Calculated properties

- Ac2 At2 Sn1 (R-3m, No. 166): r2SCAN+rVV10 shifted to the HSE06 gap long-wavelength refractive index 3.29, ε_∞ 10.9, refractive index n (λ = 589 nm) 2.96, Δn(λ → ∞) 0.661, refractive-index anisotropy at 589 nm 0.535, direct absorption onset at α = 1 μm⁻¹ 0.83 eV
- Ru2 Si1 Zr1 (Cmcm, No. 63): r2SCAN interband contribution to ε_2 at 0.5 eV 29, interband contribution to ε_2 at 0.75 eV 20, interband contribution to ε_2 at 1 eV 23, interband contribution to ε_2 at 1.25 eV 25, interband contribution to ε_2 at 1.5 eV 23, interband contribution to ε_2 at 2 eV 28
- Cl6 Cs1 Na2 Y1 (R3, No. 146): r2SCAN+rVV10 shortest Y–Cl distance 2.65 Å, shortest Na–Cl distance 2.72 Å, shortest Cs–Cl distance 3.33 Å
- Ge1 Se4 U1 (P2/m, No. 10): r2SCAN+rVV10 shifted to the HSE06 gap computed onset–gap separation (E_onset − E_gap) 0.16 eV, direct absorption onset at α = 10 μm⁻¹ 1.40 eV, direct optical absorption coefficient α at λ = 589 nm 36 per μm, ideal solar cell efficiency for a 0.5 μm thick absorber with direct absorption only 24.2 %
- Ni1 Pd14 Sb1 (Amm2, No. 38): r2SCAN g(E_F) 1.08 per eV per atom
- TaRuRhGe (I-4m2): r2SCAN computed band gap with SOC 0.00 eV
- Au2 Ru1 Y5 (Pbam, No. 55): r2SCAN ⟨q_Bader⟩(Y) 1.49 e, ⟨q_Bader⟩(Ru) -2.82 e, ⟨q_Bader⟩(Au) -2.31 e
- Ag2 Cl6 Cu1 K1 (P1, No. 1): r2SCAN+U+rVV10 number of electrons in occupied 3p states per K atom 6.0, occupied K 3p band center relative to the Fermi level -12.43 eV, number of electrons in occupied 4d states per Ag atom 9.7, occupied Ag 4d band center relative to the Fermi level -2.88 eV, number of electrons in occupied 3d states per Cu atom 9.3, occupied Cu 3d band center relative to the Fermi level -4.08 eV